DFT results

[SevenNet-0 (machine-learned potential)] Zn2HgMgTe3Se (Cm): formation energy = -0.55 eV/atom
[r2SCAN] Ga2NP (P-4m2): formation energy = -0.38 eV/atom
[MACE-MPA-0 (machine-learned potential)] Zn6CdO7 (R3m): formation energy = -1.49 eV/atom
[AM05] BaBi2Al2O7 (R32): formation energy = -2.14 eV/atom
[PET-OMat-S (machine-learned potential)] GaCo2Ru (Fm-3m): formation energy = 0.02 eV/atom
[MACE-MPA-0 (machine-learned potential)] BaAgO2 (P4/mmm): formation energy = -1.55 eV/atom
[MACE-MPA-0 (machine-learned potential)] AgCu3Nb2 (P-6m2): formation energy = 0.13 eV/atom
[r2SCAN+SOC] Sc2LuS4 (C2/m) (remark: doubtful: it includes the strain energy of another functional's geometry): formation energy = -2.28 eV/atom
[r2SCAN+rVV10+SOC] Pt4HfSe9Te (P3m1): formation energy = -0.59 eV/atom
[WC] BaCuSnGe2 (I4mm) (remark: doubtful: it includes the strain energy of another functional's geometry): formation energy = -0.42 eV/atom
[HSE06] ZnPtTi (P4/nmm): formation energy = -0.62 eV/atom
[MACE-MPA-0 (machine-learned potential)] NiMg5 (P4/mmm): formation energy = -0.05 eV/atom
[HSE06] RuWNbC3 (Amm2): formation energy = -0.02 eV/atom
[r2SCAN] BiY3O4Se2 (Amm2): formation energy = -2.80 eV/atom
[HSE06] MoTi2Cd (P4/mmm) (remark: doubtful: it includes the strain energy of another functional's geometry): formation energy = -0.11 eV/atom
[PET-OMAD-S (machine-learned potential)] Cd2MgBeTe4 (Cm): formation energy = -0.44 eV/atom
[PET-OMat-S (machine-learned potential)] PtFe4Cr (F-43m): formation energy = -0.04 eV/atom
[HSE06] AlGa2InAs4 (I-4) (remark: doubtful: it includes the strain energy of another functional's geometry): formation energy = -0.47 eV/atom
[HSE06] MgHgCd2SSe3 (Pm): formation energy = -0.80 eV/atom
[r2SCAN] gallium orthovanadate (I41/a): formation energy = -2.20 eV/atom
[MACE-MPA-0 (machine-learned potential)] Pb4S3Se (P4/mmm): formation energy = -0.55 eV/atom
[SevenNet-0 (machine-learned potential)] PbAgCsF6 (P312): formation energy = -1.98 eV/atom
[LDA] Al3Co5 (Im-3m) (remark: doubtful): formation energy = -0.45 eV/atom
[HSE06] PdMo (Pmma) (remark: doubtful: it includes the strain energy of another functional's geometry): formation energy = 0.00 eV/atom
[r2SCAN+D3(BJ)] Ta2Nb3CN4 (P3m1): formation energy = -1.19 eV/atom
[r2SCAN] Ti4La4SiGeO18 (Cm): formation energy = -3.39 eV/atom
[PBEsol] CuPt4 (I4/mmm): formation energy = -0.04 eV/atom
[optB86b-vdW] In2BiS (R-3m): formation energy = -0.20 eV/atom
[RPA@r2SCAN] Ru2MoSc3 (P4/mmm): formation energy = -0.23 eV/atom
[LDA] Ti3RuAl2 (P4/mmm): formation energy = -0.44 eV/atom
[r2SCAN] IrRu2 (P-6m2): formation energy = -0.03 eV/atom
[r2SCAN+D3(BJ)-ATM] Ba2CaZn3O3S3 (R3): formation energy = -2.06 eV/atom